First-principles data

Sr2AgAuBi2 (space group #115), uniaxial ε_[100] = +2%, ε⊥ = 0 by PET-OMat-S (machine-learned potential) => E_strained − E_unstrained 2.582 meV/atom, uniaxial stress (tension positive) 1.275 GPa
TaRuCo2 (space group #139), biaxial ε∥ = -0.8%, (001) plane by PET-OMat-S (machine-learned potential) => E_strained − E_unstrained 2.114 meV/atom, average in-plane stress (tensile positive) -3.286 GPa
HfTi2PtSe8 (space group P2/m), +1.2% shear strain between [100] and [010] by r²SCAN+rVV10 => E_strained − E_unstrained 0.441 meV/atom, stress in shear 0.499 GPa
cooperite (PtS), biaxial ε∥ = -0.75%, (001) plane by WC => E_strained − E_unstrained 1.103 meV/atom, average in-plane stress (tensile positive) -1.194 GPa